Computed values

With r2SCAN+U, we obtain for Ga2AlVO6 (C2/c) a 44 component of the elastic stiffness tensor in Voigt notation of 106 GPa, a 55 component of the elastic stiffness tensor in Voigt notation of 83.7 GPa, a 66 component of the elastic stiffness tensor in Voigt notation of 56.5 GPa, a 15 component of the elastic stiffness tensor in Voigt notation of 8.2 GPa, a 25 component of the elastic stiffness tensor in Voigt notation of 32.7 GPa and a 35 component of the elastic stiffness tensor in Voigt notation of -10.1 GPa.